First-principles data

When half-Heusler LiCdP (space group F-43m) is calculated with SCAN, the ΔEf is -0.56 eV per atom.